Calculated properties

a-TiO2 slab with 4.1 surface OH per nm², reaction C6H11O* + H2 → C6H12O + H* at a full inhibitor layer of 3-hexyne (bound by hexyne + H* → C6H11*; 2.7 per nm²), 1.46 nm² surface unit cell / r2SCAN+rVV10 (remark: one patch of a glass that a learned potential made) / atoms-in-molecules (AIM) charge of the reacting Ti atom at the transition state 2.25 e / atoms-in-molecules (AIM) charge of the reacting O atom at the transition state -1.21 e
clean TiN (100) facet, reaction HfCp(OMe)3 → Hf(C5H5)(OMe)2* + OMe* (HfCp(OMe)3 = (cyclopentadienyl)trimethoxohafnium), 1.16 nm² surface unit cell / r2SCAN+rVV10 (remark: crowded by its periodic images) / atoms-in-molecules (AIM) charge of the reacting Ti atom at the transition state 1.85 e / atoms-in-molecules (AIM) charge of the reacting Hf atom at the transition state 2.22 e / atoms-in-molecules (AIM) charge of the reacting O atom at the transition state -1.21 e